DFT results

With HSE06 ΔSCF on r²SCAN geometries, we obtain for an O atom (neighbours Ga at 1.81 Å (which has 4 O), Zn at 1.98 Å (4 O), In at 2.14 Å (5 O); 3.23 Å from the defect) at an O vacancy holding one H (charge -1; as H on metal; the missing O was bonded to 2 In and 1 Ga; nearest metals Ga at 1.6 Å, In at 2.3 Å, Ga at 3.3 Å, In at 3.6 Å and In at 3.7 Å) in amorphous InGaZnO4 of low density (4.75 g/cm³) (remark: not checked against measurements; a learned potential made the glass; metals trap two of the electrons, and in HSE06 such forms are almost never as stable as charge +1; without the cell's charged background, about 0.2 eV higher per unit of positive charge) a core-electron binding energy shift ΔCEBE of O 1s from the O mean in the defect-free film of -0.52 eV.